Calculated properties

rhodium aluminide (No. 221), in tension along [100], other stresses relaxed
functional: r²SCAN
remark: not checked against measurements; in r2SCAN an instability sets in before the peak
ε$_{eng}$ at peak tensile stress: 55 %

reaction Rh(cod)(Cp)* → Rh(Cp)* + cod* on Rh(211) precovered with 11.2 H per nm², 1.78 nm² cell, cod: 1,5-cyclooctadiene
functional: r2SCAN+rVV10//rev-vdW-DF2
remark: the same calculation in rev-vdW-DF2 missed its lab check on clean surfaces' barriers; DFT didn't follow the whole path; the slab's lower magnetic state isn't used; the clean surface's value is doubtful
transition-state energy relative to that on the clean surface, both referenced to the gas phase: 2.04 eV

Y$_2$Si$_2$O$_7$ in the amorphous state, reaction Si-O + HF → Si-F + H-O of one molecule with one Si-O bond, lowest found in a search over such bonds
functional: r2SCAN on r2SCAN+rVV10 geometries
remark: the same calculation in r2SCAN+rVV10 missed its lab check on reaction energies; a learned potential made the glass; the search is unsure in glasses with a metal
reaction energy relative to the gas-phase molecule and the pristine glass (negative = exothermic): -1.29 eV

amorphous In-Zn-O with In:Zn = 1:1, O atom (bonded to 3 In and 1 Zn at 2.03 to 2.54 Å), defect-free, quenched sample 5
functional: LAK on r2SCAN geometries
remark: such values missed their lab check; a learned potential made the glass
¹⁷O quadrupole coupling C_Q (eQV_zz/h): 2.76 MHz

antiferrodistortive STO, Cr incorporated on the Ti sublattice (Cr$_{Ti}$), net spin 0 μB at charge +2 and 1 μB at charge +1
functional: HISS
remark: the same atoms are lower as another defect; depends on the cell's size; may include a distortion of the host itself; such values missed their lab check
classical (Franck-Condon) emission energy for radiative electron capture at charge +2: 2.46 eV
vertical optical transition energy for hole ionization at q = +2: 1.60 eV

clean, distorted cubic TaN(100) surface, surface Ta atom (bonded to 4 N, and to P of the adsorbate; 0.7 Å below the adsorbate-free surface's top heavy atom; one of 2 alike) beside reacted PCl3 (split into P (on N and Ta) and 3 × Cl (on Ta)), coverage 0.65 per nm²
functional: RPBE ΔSCF on r2SCAN+rVV10 geometries
remark: its lab check passed, but had no case like this; the thin slab distorts; the surface is metastable, as it has a lower form; the slab is probably too thin, so it may be 0.4 eV off; its calibration, in a metal, may not carry over; other products may be lower
E$_B$(Ta 4f7/2) (E$_F$ = 0, calibrated to one experimental line): 23.35 eV

alpha-Al2O3 (R-3c), Ru on Al's site, charge -2, spin 1/2, about C1 symmetry, nucleus: O with 3 Al at 1.75 to 1.86 Å and 1 Ru at 2.23 Å, 2.23 Å from the atom with the most spin
functional: r2SCAN on HSE06 geometries
remark: this charge is never the stable one
oxygen-17 quadrupole coupling constant (QCC): 2.34 MHz
integrated spin magnetization in the atom's Voronoi volume: 0.068 electrons

O-site F in amorphous Ga-Zn mixed oxide ([Ga]:[Zn] = 1:5), at an O site originally bonded to Ga at 1.81 Å, Zn at 1.86 Å, Zn at 1.92 Å
functional: HISS
remark: a learned potential made the glass; not checked against measurements; one site in one model
Fermi level, counted upwards from the conduction band minimum, at which the ion takes two electrons and parts into a neutral O vacancy and a distant ion (charge +1): -0.13 eV

Ta2N (P-3m1), free-standing 1.02 nm diameter [0001] nanowire, 30 atoms per repeat, as Ta20N10
functional: r²SCAN
remark: magnetic here, unlike the bulk, perhaps spuriously; functionals differ widely on its moments
max. site magnetic moment: 0.22 μB
min. on-site moment μ$_{min}$ (negative if antiparallel to μ$_{max}$): -0.17 μB
signed sum of atomic magnetic moments in the 30-atom cell: 1.18 μB

reaction RhCl(CO)$_2$* → RhCl(CO)* + CO* on Si-terminated MnP-type RhSi(011) (b < a < c) with 12.6 Si per nm² preadsorbed, 1.58 nm² cell
functional: rev-vdW-DF2
remark: this method missed its lab check on clean surfaces' barriers; the search may have missed a lower arrangement of the layer; only an estimate, as no saddle converged
E$_{TS}$ relative to the gas-phase reactant: -1.98 eV
transition-state energy relative to that on the clean surface, both referenced to the gas phase: 1.04 eV

hydroxylated β-Ga2O3(010), with 5.8 terminal OH and 5.8 bridging OH per nm², reaction OH* + N2H4 → NHNH2* + H2O (surface group's replacement), 1.37 nm² cell
functional: r2SCAN+rVV10
Ga–N distance for the bond formed in the reaction, in the product: 1.89 angstrom

gaseous Ir(C9H15O2)3 (C9H15O2 has SMILES CCCCC(C(C)=O)=C(C)[O-]), from the crystal with space group P-1, 2 formula units per primitive cell, hypothetical packing copied from the Co analogue
functional: r2SCAN on an unrelaxed geometry taken from a crystal
energy difference E(S = 1) minus E(S = 0): 204 kJ mol⁻¹

bimolecular gas-phase exchange RhF$_6$ + Al(C$_2$H$_5$)$_3$ → Rh(C$_2$H$_5$)F$_5$ + Al(C$_2$H$_5$)$_2$F
functional: PBE0-D3(BJ) on a saddle from the learned potential OrbMol-v2
remark: not checked against measurements; DFT didn't confirm this saddle
transition-state electronic energy relative to the separated reactants (quartet path): -245.3 kJ/mol

MoO2I2 adsorbed on Mo(110) precovered with 3.6 C2H5 per nm², 1.12 nm² cell
functional: optB88-vdW//rev-vdW-DF2
remark: the same calculation in rev-vdW-DF2 missed its lab check on clean surfaces; it may split as it lands
shift in adsorption energy vs. the clean surface (positive if weaker): 0.88 eV

indium gallium zinc oxide (No. 160), Hf incorporated on the Ga sublattice (Hf$_{Ga}$), ordered model, charge +1, no free-carrier scattering, 1e20 defects/cm³
functional: HSE06 (partly with r2SCAN force constants) + T-matrix and Boltzmann transport
remark: the same calculation in r2SCAN missed its lab check on dopants that give free carriers; the defect's scattering is probably a little low; the real, disordered material conducts heat much less well
mean inverse phonon lifetime at 0.5 THz from defect-induced force-constant changes alone: 0.0039 ns⁻¹

single Co adatom on the Ta(110) surface whose outermost layer is one-quarter W
functional: r2SCAN+rVV10
remark: functionals disagree on its spin; the added element's arrangement is assumed
shortest adatom–W bond length at the global-minimum site: 2.41 angstrom
vertical distance above the outermost atom of the clean surface, at the minimum-energy site: 1.66 angstrom
QTAIM (Bader) charge at the minimum-energy site: -0.49 e
absolute value of the Hirshfeld-projected spin moment on the adatom, most stable site: 1.76 μB